DFT results

Task: estimate the r²SCAN result for Pt2ZnGa (P4/mmm).
Answer: E$_{form}$ -0.61 eV atom⁻¹

Q: What does r²SCAN give for La3Cu3As4 (I-43d)?
A: The E$_{form}$ is -1.03 eV atom⁻¹.

Task: estimate the r²SCAN result for Zr$_{2}$B$_{3}$H (R-3m, no. 166).
Answer: E$_{form}$ -0.95 eV atom⁻¹

Task: estimate the r²SCAN result for PbCa$_{6}$SiO$_{2}$ (Fm-3m, no. 225).
Answer: E$_{form}$ -1.70 eV atom⁻¹

Q: What does r²SCAN give for Cu$_{31}$SmCa$_{16}$O$_{64}$ (P-1, no. 2)?
A: The E$_{form}$ is -1.55 eV atom⁻¹.

Q: What does r²SCAN give for TiMn$_{2}$N$_{3}$ (P-3m1, no. 164)?
A: The E$_{form}$ is -0.99 eV atom⁻¹.

Task: estimate the r²SCAN result for Zr$_{7}$Mg$_{16}$SbO$_{32}$ (P2/m, no. 10).
Answer: E$_{form}$ -3.10 eV atom⁻¹

Task: estimate the r²SCAN result for Mo$_{3}$Sb$_{2}$O$_{14}$ (P-1, no. 2).
Answer: E$_{form}$ -1.79 eV atom⁻¹

Task: estimate the r²SCAN+rVV10 result for Be (P63/mmc).
Answer: E$_{form}$ 0.03 eV atom⁻¹

Task: estimate the r²SCAN result for NbCo2Zn (Fm-3m).
Answer: E$_{form}$ -0.18 eV atom⁻¹

Q: What does optB86b-vdW give for GaLiCs$_{2}$As$_{2}$ (Ibam, no. 72)?
A: The E$_{form}$ is -0.63 eV atom⁻¹.

Task: estimate the r²SCAN result for V$_{4}$ThLa$_{3}$O$_{12}$ (Pm, no. 6).
Answer: E$_{form}$ -3.30 eV atom⁻¹

Task: estimate the HSE06 result for Ba4Ti3O10 (Cmce).
Answer: E$_{form}$ -3.17 eV atom⁻¹

Task: estimate the r²SCAN result for Bi$_{2}$Ta$_{9}$N$_{4}$ (P-3, no. 147).
Answer: E$_{form}$ -0.72 eV atom⁻¹

Task: estimate the HSE06 result for AlGa$_{2}$MnO$_{6}$ (P-1, no. 2).
Answer: E$_{form}$ -2.23 eV atom⁻¹

Q: What does vdW-DF-cx give for SiTe (Cmc2$_{1}$, no. 36)?
A: The E$_{form}$ is 0.02 eV atom⁻¹.

Q: What does r²SCAN+rVV10 give for Zr3Ti2ZnSb3 (P63/mcm)?
A: The E$_{form}$ is -0.74 eV atom⁻¹.

Task: estimate the r²SCAN result for Ca$_{2}$Li$_{10}$O$_{7}$ (P-3m1, no. 164).
Answer: E$_{form}$ -2.23 eV atom⁻¹

Task: estimate the r²SCAN result for TaZr$_{5}$Sb$_{3}$ (Immm, no. 71).
Answer: E$_{form}$ -0.68 eV atom⁻¹

Task: estimate the r²SCAN+rVV10 result for K2ZnH2Te (Pmmn).
Answer: E$_{form}$ -0.62 eV atom⁻¹

Task: estimate the HSE06 result for GaInAuAgO4 (#11).
Answer: E$_{form}$ -1.10 eV atom⁻¹

Task: estimate the r²SCAN+U result for GaFeSr$_{3}$O$_{6}$ (Cmmm, no. 65).
Answer: E$_{form}$ -2.64 eV atom⁻¹

Task: estimate the r²SCAN result for Ti$_{2}$AgHoO$_{6}$ (Pm, no. 6).
Answer: E$_{form}$ -3.01 eV atom⁻¹

Q: What does GGA-PBEsol give for PtPd$_{2}$Mo$_{9}$ (C2/m, no. 12)?
A: The E$_{form}$ is -0.01 eV atom⁻¹.

Q: What does r²SCAN give for ordered Mg$_{0.4}$Cd$_{0.2}$Zn$_{0.4}$S (C2, no. 5)?
A: The E$_{form}$ is -1.20 eV atom⁻¹.

Q: What does r²SCAN give for TaHf$_{2}$KN$_{4}$ (P6$_{3}$mc, no. 186)?
A: The E$_{form}$ is -1.44 eV atom⁻¹.

Task: estimate the HSE06+D3 result for Re$_{8}$CsTe$_{8}$Se$_{8}$Cl$_{31}$ (P1, no. 1).
Answer: E$_{form}$ -0.70 eV atom⁻¹

Q: What does r²SCAN+D4 give for Sb$_{2}$As$_{2}$OSe$_{2}$S$_{3}$ (P2$_{1}$, no. 4)?
A: The E$_{form}$ is -0.39 eV atom⁻¹.

Q: What does r²SCAN give for InZnMg$_{2}$LiO$_{5}$ (Cm, no. 8)?
A: The E$_{form}$ is -2.27 eV atom⁻¹.

Q: What does r²SCAN give for Ag$_{23}$AuBO$_{32}$As$_{7}$ (P1, no. 1)?
A: The E$_{form}$ is -0.75 eV atom⁻¹.

Task: estimate the r²SCAN+U+rVV10 result for V$_{2}$NiF$_{12}$ (R-3, no. 148).
Answer: E$_{form}$ -2.70 eV atom⁻¹

Q: What does HSE06 give for Li$_{4}$TeO$_{5}$ (P-1, no. 2)?
A: The E$_{form}$ is -1.79 eV atom⁻¹.